Calculated properties

Q: What does rev-vdW-DF2 give for the elementary step ZrCl2* → ZrCl* + Cl* on D0₂₃-type ZrAl3(110) with Al termination?
A: The dTS(Zr-Cl), breaking bond is 3.36 Å, the imaginary frequency of the transition state (magnitude, rigid slab) is 80 cm-1, the net Bader charge on the adsorbate in the activated complex is -0.27 e and the ZPE(TS) − ZPE(reactant state) is -0.01 eV.